First-principles data

When vacant As site near the boundary between Al$_2$O$_3$ and In$_{0.5}$Ga$_{0.5}$As(110) (0.6 Å into the In0.5Ga0.5As from interface 1, the upper (110) face of In0.5Ga0.5As against Al2O3, at a site bonded to 1 Al + 2 Ga + 1 In) is calculated with TASK (remark: one site in one model; a metastable level in HSE06; includes a wider rearrangement of the stack; not converged with the cell's size; the same calculation in HSE06 missed its lab check), the thermodynamic charge transition level ε(0/-1) referenced to the In$_{0.5}$Ga$_{0.5}$As valence band maximum is 0.26 eV.